Computed values

compound	space group	functional	result
rhombohedral LuH2Br	R-3m	BEEF-vdW	C13 5.03 GPa; C33 16.92 GPa; C44 3.89 GPa; νH 0.253
CsTlTe	P3m1	GGA-PBEsol	C13 12.80 GPa; C33 16.22 GPa; C44 11.26 GPa; νH 0.338; longitudinal wave velocity of the polycrystalline aggregate 1.930 km/s; polycrystalline transverse sound velocity 0.956 km/s